Computed values

r2SCAN ΔSCF on r2SCAN+rVV10 geometries run on adsorbate-free Rh (111) facet, surface Rh atom (bonded to 9 Rh, and to N and Hf of the adsorbate; 0.2 Å above the adsorbate-free surface's top heavy atom; one of 2 alike) beside the adsorbed product of the step Hf(NMe2)4 → Hf(NMe2)3* + NMe2*, surface concentration Γ = 1.01 nm⁻² (remark: its lab check passed, but had no case like this; the product may have lower forms) finished: Fermi-referenced Rh 3d5/2 XPS binding energy calibrated to a single measured peak = 307.15 eV, Rh 3d5/2 core-level shift with respect to the substrate line = -0.07 eV, Rh 3d5/2 initial-state shift vs. the substrate line = -0.24 eV, final-state (screening) contribution to the Rh 3d5/2 binding energy shift from the substrate line = 0.17 eV